Computed values

MoCl₄···CH₃OH precursor complex on the gas-phase oxidative-addition pathway to MoH(CH₃O)Cl₄, triplet; ωB97X-D3(BJ); S − S(separated reactants) at 298 K and 1 bar -145.3 J/(mol K); Hirshfeld group charge Q of the atoms originating from the first reactant -0.19 e; net spin population (α − β) on the first reactant moiety 1.96
non-crystalline Al₂O₃ with 7.2 surface OH groups per square nanometer, reaction C3H9OSi* + H* → C3H10OSi at a full inhibitor layer of (diethylamino)trimethylsilane (bound by SiMe3(NEt2) + H* → SiC3H9* + C4H11N; 2.7 per nm²), 1.11 nm² cell; optB88-vdW//r2SCAN+rVV10 (remark: r2SCAN+rVV10 missed its lab check on layers' densities and losses; one patch of a glass that a learned potential made; the slab has a lower form); activation energy 0.40 eV; ΔEr (products adsorbed on the surface) 0.23 eV; ΔE_rxn (separated products) 1.41 eV; ΔE_des (gaseous product) 1.19 eV
iridium (Ir) [Fm3̄m], brittle cleavage on a (111) plane containing an interstitial hydrogen layer, 3.91 H per nm² or 1 per 4 primitive cells of the plane, neutral cell, cut between atomic planes 2.22 Å apart; RPBE on rescaled r2SCAN geometries (remark: not checked against measurements); rigid ΔW_sep per H atom (doped minus pure crystal) -1.26 eV; critical stress σc for rigid cleavage, estimated at the r²SCAN peak-stress opening 32.0 GPa; relative change in peak traction compared with the pure crystal, estimated at the r2SCAN peak opening -14.3 %
rutile-type TiO₂ with 6 Ge substituted for Ti per 8 formula units, one quasi-random cell, stress-free, space group Imm2; r2SCAN+rVV10 (remark: not checked against measurements); normalized projection of the VBM onto O atoms 1; Ti contribution to the conduction band minimum 0.82; Ge contribution to the conduction band minimum 0.10; O contribution to the conduction band minimum 0.08
alpha-quartz silica, N-for-O substitution paired with Cu at an interstitial site (N_O–Cuᵢ), in its lowest form at each charge; r²SCAN (remark: not checked against measurements); lowest principal elastic dipole moment at charge 0 (positive sign: defect expands the lattice) 1.8 eV; middle principal value of the elastic dipole tensor Pij at q = 0 (positive = expands the crystal) 4.2 eV; P1 in the 0 charge state (elastic dipole principal values ordered P1 ≥ P2 ≥ P3, positive for dilatation of the crystal) 5.5 eV
clean (110) surface of tungsten, reaction [C5H4N]* + HfI4 → I* + [C5H4N]HfI3* at a full inhibitor layer of pyridine (bound by pyridine → C5H4N* + ½ H2; 4.7 per nm²), 1.48 nm² cell; r2SCAN+rVV10 (remark: not checked against measurements; from a constrained structure, not a true saddle); ΔE‡ relative to the separated reactants 0.96 eV; activation barrier from the adsorbed state 1.44 eV
baddeleyite-type hafnium oxide, Sn-for-Hf substitution paired with a vacant O site (Sn_Hf–Va_O), on the O site with 3 Hf neighbours at a mean 2.08 Å, net spin 0 μB at charge +2 and 1 μB at charge +1, in a metastable form at charge +1; DD-r2SCAN (remark: one charge is never the lowest (negative U); such values missed their lab check); relaxation energy in charge state +2, from the equilibrium geometry of charge state +1 1.69 eV; S (q = +2, from the q = +1 geometry) 53; effective vibrational energy ħΩ of the charge +2 state along the +2/+1 configuration coordinate 28 meV; relaxation energy in charge state +1, from the equilibrium geometry of charge state +2 1.58 eV; S (q = +1, from the q = +2 geometry) 49; effective vibrational energy ħΩ of the charge +1 state along the +2/+1 configuration coordinate 29 meV
gas-phase reaction cyclo[CH2CHCHCH2CHCHCHCH] → cyclo[CHCHCHCHCHCHCHCH] + H2; ωB97M(2)//PBE0-D3(BJ) (remark: the same calculation in ωB97M-V missed its lab check on main-group barriers); ΔH‡(298 K), single step 304.2 kJ/mol
HfO₂ (polar orthorhombic Pca2₁) doped with Mg on 6.25% of the cation sublattice and charge-balanced by vacancies on 3.12% of O sites, (111) film at +2% biaxial strain, one quasi-random Hf30Mg2O62 cell; r2SCAN+rVV10; mass density ρ 9.847 g cm⁻³; effective polar phonon wavenumber 278 cm⁻¹
wurtzite AlN with Gd on 8.33% of the cation sites, (0001) film at -2% biaxial strain, one quasi-random Al44Gd4N48 cell, uniform polarization reversal through the layered hexagonal structure; r2SCAN+rVV10; half of the polarisation reversal 2P_s along the c-axis 137.3 μC/cm2; mean displacement of the anion sublattice relative to the cation sublattice 1.249 Å; path-averaged Z* per anion -2.92 e
near-interfacial H_i defect in the SiO₂-on-4H-SiC(11̄00) structure, 2.9 Å into the 4H-SiC from interface 1, bonded to 1 C + 1 Si at charge +1, bonded to 3 Si at charge -1, Fermi level at the VBM of 4H-SiC, against H2 molecules; r²SCAN (remark: one site in one model; not checked against measurements); defect formation energy in charge state +1 0.75 eV; defect formation energy in charge state 0 2.76 eV
CH₃CCHCCH₂(ads) on NiAl(110) with Al/Ni termination; optB88-vdW//rev-vdW-DF2 (remark: the same calculation in rev-vdW-DF2 missed its lab check); formation energy relative to CH₄(g) and H₂(g) 5.30 eV